{"formula": "β-Ga2O3 (C2/m) with Re on 4.17% of the Ga sites (1.6×10²¹ cm⁻³)", "case": "periodic array of neutral dopants, site beside 6 O, at the undoped r2SCAN lattice, site symmetry m, no spin-orbit coupling", "xc": "TASK on r²SCAN geometries", "remark": "not checked against measurements; dopant states pin the Fermi level, so the carrier count is an estimate", "second-lowest minority-spin Re d conduction-band level, mean energy above the VBM [eV]": 5.90, "lower edge of the second-lowest minority-spin Re d band in the conduction band relative to the VBM [eV]": 5.66, "second-lowest minority-spin Re-d level in the conduction band, top edge vs. VBM [eV]": 6.12, "occupation of the second-lowest resonant Re d level in the conduction band, spin-minority channel [%]": 0.0, "Re share of the second-lowest minority-spin Re d level in the conduction band [%]": 74}